[HSE] Zr2Ta2AlC3 (space group P3m1), B at the C position (B_C) (site 4 of 6), sublattice concentration 1/24: density of electronic states g(E) within roughly 0.4 eV on either side of the Fermi level = 0.238 states/eV per atom
[PBEsol+DMFT] half-Heusler ZrNiBi: maximum long-time d-shell magnetic moment in the paramagnetic phase = 0.020 Bohr magnetons, largest unscreened (instantaneous) d-shell local moment = 0.966 Bohr magnetons, effective mass enhancement = 1.062
[r2SCAN+rVV10] Ba2ZnO3 (space group C2/c), Ru at the Zn position (Ru_Zn), sublattice concentration 1/4 (remark: doubtful: a missing or small moment may come from starting with too little spin, or none): M_tot per cell = 2 Bohr magnetons, largest local spin magnetic moment μ_spin = 1.214 Bohr magnetons
[GGA-PBEsol] Y3IrPd2Al3 (space group P31m), Au at the Pd position (Au_Pd), sublattice concentration 1/6: substitution energy E_sub = 0.12 eV
[r²SCAN] LaPtAs (space group P-6m2): density of electronic states g(E) within roughly 0.2 eV on either side of the Fermi level = 0.325 states/eV per atom, Fermi-surface average of v_F = 3.469 10⁵ m/s
[GGA-PBEsol] YRu4P2 (space group P42/mnm), (001) surface, 7.5 Å film: work function Φ = 4.34 eV
[r2SCAN+D4] Cs2K2ZnSb2 (space group R-3m), neutral Sb antisite on the Zn site (Sb_Zn), 28 atoms/cell: M_tot per cell = 1 Bohr magnetons, largest local spin magnetic moment μ_spin = 0.205 Bohr magnetons
[r²SCAN] Ba2AuCu, thin film exposing the (11-20) face, thickness t ≈ 9 Å: work function Φ = 2.53 eV
[HSE] Zr4InGeN2 (space group P-6m2), neutral vacant In site (Va_In), 32-atom host supercell, chemical potentials taken from the elemental phases (remark: doubtful: it includes the strain energy of another functional's geometry): E_f = 2.74 eV
[r²SCAN] AgCuHgSiS4 (space group I-4), (100) surface, 8.3 Å film: specific surface energy = 0.65 J m⁻²
[LDA] SrGe2 (11-20) surface (space group R-3m), thickness t = 4.1 Å (remark: doubtful: it includes the strain energy of another functional's geometry): specific surface energy = 0.73 J m⁻²
[OFR2] La3Ir7Pd2 (space group C2/m): density of electronic states g(E) within roughly 0.4 eV on either side of the Fermi level = 0.832 states/eV per atom
[LDA] Ga3Al4As7 (space group Imm2), neutral vacant Al site (Va_Al) (site 2 of 2), 28-atom host supercell, chemical potentials taken from the elemental phases (remark: doubtful: it includes the strain energy of another functional's geometry): E_f = 4.05 eV
[PBEsol+D3(BJ)] SnS2 (space group Fd-3m), Si at the Sn position (Si_Sn), dopant: Si, 25%: theoretical largest eigenvalue gap in the neighborhood of the Fermi level = 0.841 eV, theoretical highest occupied to lowest unoccupied eigenvalue gap = 0.841 eV; vs lab value: undoped SnS2 (CdI2 type, P-3m1): band gap = 2.21 eV (indirect, optical absorption)
[HISS] Cs2ReFBr5 (100) surface (space group I4mm), thickness t = 7.5 Å (remark: not the ground state): E_vac − E_CBM = 3.53 eV
[BLYP] ordered Sn0.125Si0.875 (space group Pmm2), Al at the Si position (Al_Si) (site 4 of 7), sublattice concentration 1/28 (remark: doubtful: it includes the strain energy of another functional's geometry): substitution energy E_sub = -0.19 eV
[GGA-PBEsol] Ca2AlNbO6 (010) surface (space group P2_1/c), thickness t = 5.4 Å: E_vac − E_CBM = 1.83 eV
[r²SCAN] Rh2PtCuAl8 (space group C222), Pd substituting for Cu, 1 in 4: substitution energy E_sub = -1.12 eV
[r²SCAN] Cu2ZnIn2SeS4 (space group Cm): mean Se–neighbor distance (4 nearest neighbors) = 2.450 Å, mean S–neighbor distance (4 nearest neighbors) = 2.403 Å
[GGA-PBEsol] RbNaSe (space group P4/nmm): Debye temperature from elastic constants = 193.2 K
[GGA-PBEsol] CrCoP (010) surface (space group Pnma), thickness t = 3.5 Å: ⟨d_NN⟩ = 2.265 Å, slab thickness d between the centres of the outermost atoms = 2.110 Å, shortest interatomic distance = 2.209 Å
[GGA-PBEsol] GeAs2 (space group C2/m): average volume per atom = 19.2 Å³/atom
[MS2] CaAg2S2 (10-11) surface (space group P-3m1), thickness t = 9.5 Å: VBM depth below vacuum = 4.73 eV
[GGA-PBEsol] CaYIr4 (space group F-43m), Sr at the Y position (Sr_Y), sublattice concentration 1/4: density of electronic states g(E) within roughly 0.4 eV on either side of the Fermi level = 0.793 states/eV per atom
[N12] MgScPt (10-10) surface (space group P-62m), thickness t = 18.4 Å (remark: doubtful: it includes the strain energy of another functional's geometry): specific surface energy = 1.36 J m⁻²
[PET-OMat-S (machine-learned potential)] In2GaAlAs4 (space group I-42m), Si substituting for Ga, 1 in 5: substitution energy E_sub = 0.89 eV
[GGA-PBEsol] FeCoAl2 (space group Pmma), Ge at the Al position (Ge_Al) (next to 2 Co and 6 Fe), sublattice concentration 1/16: largest local spin magnetic moment μ_spin = 0.658 Bohr magnetons
[r²SCAN] Ga2AlBAs4 (010) surface (space group Cm), thickness t = 3.8 Å: E_vac − E_CBM = 3.76 eV
[N12] Ba2GeO2S2 (space group P21/m), (010) surface, 6.1 Å film (remark: doubtful: it includes the strain energy of another functional's geometry): specific surface energy = 0.23 J m⁻²
[r2SCAN+rVV10+SOC] TlCuF3 (space group I4/mcm), (100) surface, 8.9 Å film: work function Φ = 6.28 eV
[r2SCAN0] lithium niobite (LiNbO2): theoretical largest eigenvalue gap in the neighborhood of the Fermi level = 3.167 eV, theoretical highest occupied to lowest unoccupied eigenvalue gap = 3.167 eV
[HSE] MnCu4In (space group P63mc), (10-10) surface, 8.4 Å film (remark: doubtful: the result may have an error that comes from the set-up or the analysis): largest local spin magnetic moment μ_spin = 4.456 Bohr magnetons